Calculations on the (001) surface plane of orthorhombic Zr2MoSi6 (C222) (6.7 Å film) with PBEsol+DMFT yield a max. long-lived d moment (PM state) of 0.007 Bohr magnetons, a largest instantaneous d-shell moment m_inst of 1.730 Bohr magnetons and a mass enhancement m*/m of 1.017.

With PBEsol+DMFT, we obtain for rhombohedral Mg2Ti3AlS8 (R-3m) a max. long-lived d moment (PM state) of 0.644 Bohr magnetons and a largest instantaneous d-shell moment m_inst of 1.534 Bohr magnetons.

Calculations on the (101) surface plane of tetragonal CoIn2 (I4/mcm) (4.2 Å film) with PBEsol+DMFT yield a max. long-lived d moment (PM state) of 0.295 Bohr magnetons and a largest instantaneous d-shell moment m_inst of 1.457 Bohr magnetons.

With PBEsol+DMFT, we obtain for hexagonal Co3Al (P-6m2) a max. long-lived d moment (PM state) of 0.833 Bohr magnetons, a largest instantaneous d-shell moment m_inst of 1.637 Bohr magnetons and a mass enhancement m*/m of 2.046.

With PBEsol+DMFT, we obtain for the (11-20) surface of Ti2ZrMoC4 (R3m) (4.7 Å film) a max. long-lived d moment (PM state) of 0.126 Bohr magnetons, a largest instantaneous d-shell moment m_inst of 1.734 Bohr magnetons and a mass enhancement m*/m of 1.066.

Calculations on tetragonal FePt2 (I4_1/amd) with PBEsol+DMFT yield a max. long-lived d moment (PM state) of 2.740 Bohr magnetons and a largest instantaneous d-shell moment m_inst of 2.926 Bohr magnetons.

With PBEsol+DMFT, we obtain for the (0001) surface plane of trigonal RuRh (P-3m1) (17.1 Å film) a max. long-lived d moment (PM state) of 0.175 Bohr magnetons, a largest instantaneous d-shell moment m_inst of 1.603 Bohr magnetons and a mass enhancement m*/m of 1.232.

Calculations on vanadium-site Co in β-Zn2V2O7 (C2/m) (25% Co) with PBEsol+DMFT yield a max. long-lived d moment (PM state) of 0.081 Bohr magnetons and a largest instantaneous d-shell moment m_inst of 1.396 Bohr magnetons.

Calculations on Ge-site Na in CuAl2-type FeGe2 (1 in 16) with PBEsol+DMFT yield a max. long-lived d moment (PM state) of 1.130 Bohr magnetons and a largest instantaneous d-shell moment m_inst of 1.986 Bohr magnetons.

Calculations on the (100) surface plane of orthorhombic CuSbSe (Pmn2_1) (9.6 Å film) with PBEsol+DMFT yield a max. long-lived d moment (PM state) of 0.006 Bohr magnetons, a largest instantaneous d-shell moment m_inst of 0.405 Bohr magnetons and a mass enhancement m*/m of 1.002.

With PBEsol+DMFT, we obtain for trigonal Mn2Ga2Se5 (P-3m1) (remark: not the ground state) a max. long-lived d moment (PM state) of 4.476 Bohr magnetons and a largest instantaneous d-shell moment m_inst of 4.521 Bohr magnetons.

With PBEsol+DMFT, we obtain for the (001) surface of Mg4VO5 (I4/m) (6.4 Å film) (remark: not the ground state) a max. long-lived d moment (PM state) of 2.940 Bohr magnetons and a largest instantaneous d-shell moment m_inst of 3.001 Bohr magnetons.